{"formula": "Hf2Ta3WC6 (hafnium tantalum tungsten carbide)", "sg": "Cm, No. 8", "xc": "PBE", "heat of formation [eV per atom]": -0.64}
{"formula": "Ba2ZrTe4", "sg": "I4/mmm", "xc": "WC", "heat of formation [eV per atom]": -1.36}
{"formula": "Os4Li3Si3 (osmium lithium silicide)", "sg": "C2/m, No. 12", "xc": "optB86b-vdW", "remark": "doubtful: it includes the strain energy of another functional's geometry", "heat of formation [eV per atom]": -0.05}
{"formula": "Hf2CAs", "sg": "R-3m", "xc": "r2SCAN", "remark": "doubtful: it includes the strain energy of another functional's geometry", "heat of formation [eV per atom]": -1.09}
{"formula": "Cs2ZrCl3I3", "sg": "R3m", "xc": "PBE", "remark": "doubtful: it includes the strain energy of another functional's geometry", "heat of formation [eV per atom]": -1.70}
{"formula": "TaAsO", "sg": "C2/m, No. 12", "xc": "SevenNet-l3i5 (machine-learned potential)", "heat of formation [eV per atom]": -1.16}
{"formula": "GeBiSb3Te7", "sg": "P3m1, No. 156", "xc": "rev-vdW-DF2", "heat of formation [eV per atom]": -0.14}
{"formula": "TiVGe4 (titanium vanadium germanide)", "sg": "F222, No. 22", "xc": "rev-vdW-DF2", "remark": "doubtful: it includes the strain energy of another functional's geometry", "heat of formation [eV per atom]": -0.31}